Computed values

- Na4Ce2Br9 (space group P-3c1, #165): r2SCAN+U distance to the convex hull 23 meV atom⁻¹, ρ_calc 3.70 g/cm3
- HfCu4Au (space group F-43m, #216): r²SCAN shear modulus G 78.2 GPa, Young's modulus 204 GPa, Poisson ratio (ν) 0.30, ρ_calc 12.8 g/cm3, bulk modulus (K) 174 GPa, universal anisotropy index A^U 0.03
- SrZnF4 (space group P21/c, #14): r2SCAN shifted to the HSE06 gap refractive index at 589 nm at 39° to the c axis 1.48, n(589 nm) at 44° from the a axis 1.49, refractive index n_b at 589 nm 1.50 [experiment: SrZnF4 (I41/a): refractive index 1.455 (at 589 nm, in the basal plane)]
- Bi6MoO12 (space group R-3, #148): r²SCAN electron mass m* in the basal (ab) plane 1.4 m_e, m_e* along c 1.1 m_e
- Pd3Pt3Zn2 (space group Pmmm, #47): r²SCAN elastic constant C44 68.7 GPa, elastic constant C55 78.5 GPa, elastic constant C66 62.0 GPa
- Cs5RbI6 (space group C2/m, #12): r2SCAN+rVV10 elastic constant C11 17.9 GPa, elastic constant C12 6.1 GPa, elastic constant C13 10.1 GPa, elastic constant C22 17.8 GPa, elastic constant C23 10.1 GPa, elastic constant C33 13.8 GPa
- Rb2KCeF6 (space group P21/c, #14): r2SCAN+U number of 4p electrons per rubidium atom in filled states 6.0, rubidium 4p band centre (filled states only, valence band top at zero) -11.61 eV, number of 3p electrons per potassium atom in filled states 6.0, potassium 3p band centre (filled states only, valence band top at zero) -13.76 eV, number of 5d electrons per cerium atom in filled states 1.0, cerium 5d band centre (filled states only, valence band top at zero) -5.86 eV
- TaCoRhGa (space group F-43m, #216): r²SCAN σ_abs/V for a small spherical nanoparticle in water at λ = 400–700 nm 6.8 μm²/μm³, σ_abs/V for a small spherical nanoparticle in water at λ = 700–1350 nm 2.2 μm²/μm³